Simulation summary

SiO2 on Si(110), Si dangling bond (backed by three Si, a centre of the Pb family) near the interface, 0.9 Å into the Si from interface 1, total charge 0, reaction: Si• + HCl → Si-Cl + H / RPBE (remark: one path at one site in one model; the released atom ends up bonded, not free; not checked against measurements) / initial-state energy on the reaction path, measured from the bare neutral dangling bond and isolated HCl: 1.65 eV / energy of the transition state with respect to the neutral dangling bond plus free HCl: 1.85 eV / energy of the reaction-path end point relative to the neutral dangling bond and HCl at infinite separation: 0.68 eV / reaction energy from isolated reactants to isolated products: 1.32 eV
unsaturated Si bond (backing atoms Ge, Ge, Si) in the vicinity of the boundary between HfO2/SiO2 and Si0.75Ge0.25(001) constrained to the Si in-plane lattice parameter, 0.6 Å into the Si0.75Ge0.25 from interface 4, the lower (001) face of Si0.75Ge0.25 against SiO2, total charge 0, reaction: Si• + HCl → Si-Cl + H / RPBE (remark: one path at one site in one model; the released atom ends up bonded, not free; not checked against measurements) / initial-state energy on the reaction path, measured from the bare neutral dangling bond and isolated HCl: 1.98 eV / energy of the reaction-path end point relative to the neutral dangling bond and HCl at infinite separation: 1.58 eV / reaction energy from isolated reactants to isolated products: 2.09 eV
Si dangling bond with two C back-bonds and one N back-bond near the nitridated SiO2/4H-SiC(11-20) interface, 0.6 Å into the 4H-SiC from interface 1, total charge 0, reaction: Si• + HCl → Si-Cl + H / r2SCAN (remark: one path at one site in one model; the start is hardly a minimum; the reactants have a lower arrangement; not checked against measurements) / initial-state energy on the reaction path, measured from the bare neutral dangling bond and isolated HCl: 0.77 eV
Ga DB backed by three N atoms near the interface of SiO2 with the polar faces of Al0.25Ga0.75N, 0.6 Å into the Al0.25Ga0.75N from interface 1, the metal face, (0001), of Al0.25Ga0.75N against SiO2, total charge 0, reaction: Ga• + HCl → Ga-Cl + H / r2SCAN (remark: one path at one site in one model; the released atom ends up bonded, not free; an end point may not be fully relaxed; may include a change elsewhere in the stack; the path dips below its start; not checked against measurements) / initial-state energy on the reaction path, measured from the bare neutral dangling bond and isolated HCl: 0.33 eV